First-principles data

Crystal, Case, Theory, Remark, T_min of the ALD window (scan range 50–400 °C) [°C]
"thermally activated atomic layer deposition of Ru on the (0001) face of ruthenium from bis(ethylcyclopentadienyl)ruthenium(II), followed by O3 and then H2", "doses: 10 Pa for 2 s then 100 Pa for 10 s then 100 Pa for 10 s, with 5 s purges", a mean-field microkinetic model on rev-vdW-DF2 (worse than guessing on published processes), "this model missed its lab check; the model has no sink for the precursor's carbon, so any that stays limits growth; rests on which adsorbates are assumed to crowd each other; the precursor may go on decomposing, so the real window may end far lower; the film may be impure", 175